MgAg₂SiTe₂S₂ (C2, monoclinic) was studied in DFT-HSE06 (remark: doubtful: it includes the strain energy of another functional's geometry), where its formation energy referenced to the I-42m phases of MgAg₂SiTe₄ and MgAg₂SiS₄ equals 22.39 meV/atom.